| Crystal | Symmetry | System | Theory | Remark | Substitution energy [eV] |
|---|---|---|---|---|---|
| Sr₆PdNi | P3̄1c | silver dopant on a palladium site (Ag_Pd), sublattice concentration 1/4 | PBEsol | - | 0.90 |
| Li₂InAlSe₄ | I4̄2m | titanium dopant on an indium site (Ti_In), sublattice concentration 1/4 | HSE06 | doubtful: it includes the strain energy of another functional's geometry | -1.02 |